Computed values

With PBEsol, we obtain for AuIF6 (space group #71) a calculated bandgap of 0.45 eV. With PBEsol, we obtain for Ge2SeTe (space group #8) (+1.5% biaxial strain in the (001) plane) a calculated bandgap of 0.28 eV. With HSE06+D3, we obtain for TiZr3S4Se4 (space group #156) (+1% uniaxial strain along [1-100]) a calculated bandgap of 0.93 eV. Calculations on ZnRhSi2 (space group #129) with r2SCAN+SOC yield a calculated bandgap of 0.00 eV. With HSE06, we obtain for AlGaTa2O8 (space group #8) a calculated bandgap of 5.63 eV. Calculations on CsCdIrCl6 (space group P312) (on the lattice of CsMgIrCl6) with HSE06 yield a calculated bandgap of 3.96 eV. Calculations on stannite-type Cu2CdSiTe4 (-2.4% biaxial strain in the (110) plane) with LDA yield a calculated bandgap of 0.25 eV. With r2SCAN, we obtain for Hf2VS5Te (space group P3m1) a calculated bandgap of 0.00 eV. Calculations on Pb3Nb2TiO9 (space group #164) with r2SCAN yield a calculated bandgap of 0.00 eV. Calculations on PtNb2Se6 (space group #12) (at 1 GPa) with GFN1-xTB (tight binding) yield a calculated bandgap of 0.00 eV. Calculations on InPbSb (space group #186) (-3% biaxial strain in the (0001) plane) with HSE06 yield a calculated bandgap of 0.00 eV. With PBEsol, we obtain for InGa3Al4N2As6 (space group #8) (on the lattice of InGa3Al4N2P6) a calculated bandgap of 0.00 eV.